Simulation summary

PBE predicts that Cu2MgS2Se (No. 156) has a DOS near EF (about ±0.2 eV) of 0.714 states/eV per atom.

HSE06 predicts that a 2D form of SbScSeTe2 has a calculated VBM–CBM gap of 1.3 eV.

r2SCAN0 predicts that Ga2NP (No. 115) has a calculated lowest direct band-gap energy E_dir of 2.196 eV.

LDA predicts that As2Cl2PtZr (No. 10) (at p = 6 GPa) has a calculated VBM–CBM gap of 0.0 eV.